Simulation summary

Q: What does HSE06 hybrid DFT give for an oxygen divacancy (V$_{\mathrm{O}}$–V$_{\mathrm{O}}$) in cubic Y$_{2}$O$_{3}$ in Ia$\bar{3}$, cubic (charge -1, spin 1/2, about C2 symmetry, nucleus: Y with 6 O at 2.24 to 2.38 Å, 3.95 Å from the atom with the most spin, mean of 2 alike) (remark: hardly checked against measurements for such a metal; the orbital term is left out, and may be large; the isotropic part lacks core polarization)?
A: The isotropic part of the ⁸⁹Y hyperfine tensor is -3.25 MHz and the A$_{dip}$(⁸⁹Y) (A∥ = A$_{iso}$ + 2A_dip) is -1.10 MHz.